Calculated properties

[r²SCAN] low-density amorphous structure of InGaZnO₄ at 5.24 grams per cubic centimetre, In atom (bonded to 5 O; 2.85 Å from the defect) at interstitial H (charge -1; as H on metal; nearest metals In at 1.8 Å, In at 2.9 Å, Zn at 3.3 Å, In at 3.4 Å and Zn at 3.5 Å) (remark: such values missed their lab check, which had only other elements; a learned potential made the glass; usually not the lowest form at this charge): ¹¹⁵In quadrupole coupling C_Q (eQV_zz/h) = 298 MHz, electric field gradient asymmetry parameter = 0.86